| Crystal | Case | Theory | Remark | Binding energy offset of the aluminum 2p3/2 photoemission peak from the substrate's own peak [eV] | Al 2p3/2 CLS in the initial-state approximation, relative to the substrate peak [eV] | Al 2p3/2 final-state shift vs. the substrate line [eV] |
|---|---|---|---|---|---|---|
| clean α-Al2O3(0001) slab | surface Al atom (bonded to 3 O, and to O of the adsorbate; 0.2 Å above the adsorbate-free surface's top heavy atom) beside intact adsorbed N2O, at a coverage of 0.73/nm² | r2SCAN ΔSCF on r2SCAN+rVV10 geometries | - | 0.26 | -0.18 | 0.44 |
| bare NiAl(110) | surface Al atom (bonded to 6 Ni and 4 Al, and to Cl of the adsorbate; 0.1 Å above the adsorbate-free surface's top heavy atom; one of 2 alike) beside intact adsorbed BCl3, coverage 1.08 per nm² | r2SCAN ΔSCF on r2SCAN+rVV10 geometries | its lab check passed, but had no case like this | 0.48 | 0.60 | -0.12 |